First-principles data

- Fe5Ir (Cmmm), at 7.5 GPa: r2SCAN-L near-Fermi-level density of states (DOS, window half-width ≈ 0.2 eV) 0.746 states/eV per atom, spin polarization P close to the Fermi level 25.78 %, largest atomic spin magnetic moment 2.579 μ_B